First-principles data

hydroxylated (101) face of α-cristobalite (SiO₂) bearing 4.9 Q³ silanols per nm², etch step (*O)2(*S)SiF + HF(g) + NH3(g) → (*O)2SiF2 + *SH + NH3(g) (HF breaking the Si-S back bond, with NH3 as the proton's relay; S in place of one of the site's O neighbours), 1.63 nm² cell
functional: r2SCAN+rVV10
ZPE(TS) − ZPE(separated reactants): 0.11 eV
ΔZPE of reaction (isolated reactants to isolated products): 0.06 eV

silicon-rich hydrogenated amorphous silicon nitride (SiN:H) with 13% H (modelled as Si52N56H16), reaction Si-N + HCl → Si-Cl + H-N of one molecule with one Si-N bond, at one 1.75 Å bond picked as typical, with the attacked Si bonded to 1 H and 3 N, and the leaving N to 3 Si at angles of 108° and 133° to the bond
functional: r2SCAN+rVV10
remark: the glass is a bond-switching model; the highest of 2 saddles
ZPE correction to the barrier measured from the separated reactants (free gas and empty glass): 0.00 eV

non-crystalline SiOₓ of composition x = 1.5 (Si₄₄O₆₆ cell), reaction Si-Si + H2 → Si-H + H-Si of one molecule with one Si-Si bond, at one 2.34 Å bond picked as typical, with the attacked Si bonded to 2 O and 2 Si, and the leaving Si to 4 Si at angles of 96°, 97° and 104° to the bond
functional: r2SCAN+rVV10
remark: the glass is a bond-switching model; other bonds change too
ZPE correction to the barrier measured from the separated reactants (free gas and empty glass): 0.08 eV

non-crystalline SrTiO₃, reaction Ti-O + NH3 → Ti-NH2 + H-O of one molecule with one Ti-O bond, at one 1.92 Å bond picked as typical, with the attacked Ti bonded to 5 O, and the leaving O to 3 Ti and 2 Sr at angles of 84°, 92°, 102° and 114° to the bond
functional: r2SCAN+rVV10
remark: a learned potential made the glass; other bonds change too; the attacked bond doesn't fully break
ZPE correction to the barrier measured from the separated reactants (free gas and empty glass): -0.01 eV
change in zero-point energy on reaction (from the free molecule and the empty glass): 0.06 eV